Computed values

compound, space group, theory, result
Sr2Ag4Zn3Sn, P-4m2, r²SCAN, plasma frequency 4.62 eV; rms Fermi velocity 6.38 ×10⁵ m/s; resistivity times mean free path 16.0 ×10⁻¹⁶ Ω m²; lowest plasma frequency 3.64 eV; highest plasma frequency 5.04 eV; resistivity times mean free path along best axis 13.5 ×10⁻¹⁶ Ω m²
Sc2Rh3Si, R-3m, r²SCAN, reflectance (450 nm) 57 %; reflectance (550 nm) 61 %; reflectance (633 nm) 61 %; reflectance (650 nm) 61 %
LaPd4Zn8, I4/mmm, r²SCAN, unscreened plasma energy of free electrons 4.86 eV; least unscreened plasma energy over polarisations 3.39 eV; lowest plasmon 12.16 eV; plasmonic quality −ε1/ε2 at 633 nm 0.86; sunlight absorbed by an opaque piece 30 %; daylight through a 10 nm film 35 %
ordered Cd0.5Zn0.5O, P3m1, r²SCAN, electron density of states mass 0.11 m_e; effective density of conduction states at 300 K 9.4e+17 per cm³; distance to the next conduction band 4.68 eV; hole mass 2.2 m_e; hole density of states mass 3.4 m_e; effective density of valence states at 300 K 1.5e+20 per cm³
TiAs2, Pnma, r²SCAN, states at the Fermi level per eV per atom of its element (Ti 3d) 0.39; states at the Fermi level per eV per atom of its element (As 4s) 0.016; states at the Fermi level per eV per atom of its element (As 4p) 0.067
WMnB, Pnma, r²SCAN, "electrons per atom (filled shells, W 5d) 4.9; band centre from the Fermi level (filled shells, W 5d) -3.56 eV; electrons per atom (filled shells, Mn 3d) 5.8; band centre from the Fermi level (filled shells, Mn 3d) -2.50 eV; electrons per atom (filled shells, B 2p) 2.7; band centre from the Fermi level (filled shells, B 2p) -4.34 eV"
YMn2Al5, I4/mmm, r²SCAN, plasma frequency 3.09 eV; rms Fermi velocity 4.58 ×10⁵ m/s; resistivity times mean free path 25.3 ×10⁻¹⁶ Ω m²; lowest plasma frequency 1.71 eV; highest plasma frequency 3.58 eV; resistivity times mean free path along best axis 19.1 ×10⁻¹⁶ Ω m²
Tl2Sc2NpS6, C2/m, r2SCAN+rVV10, "electrons per atom (filled shells, Tl 6s) 1.9; band centre from the valence band top (filled shells, Tl 6s) -4.07 eV; electrons per atom (filled shells, Tl 6p) 0.9; electrons per atom (filled shells, Sc 3d) 1.6; electrons per atom (filled shells, Np 6d) 2.4; electrons per atom (filled shells, Np 5f) 3.9"